Calculated properties

With WC, we obtain for orthorhombic zinc tin nitride in Pna21, No. 33 (remark: doubtful: it includes the strain energy of another functional's geometry) a formation energy of -0.1 eV/atom.

Calculations on AgGaSe2 in P-4m2 with r²SCAN yield an energy difference ΔE with respect to the I-42d phase of 35.36 meV/atom.